With HSE06, we obtain for NaIrPbH6 in F-43m a calculated Eg^dir of 2.96 eV, a calculated Eg^SOC of 2.81 eV and a calculated smallest same-k valence-to-conduction gap with SOC of 2.90 eV.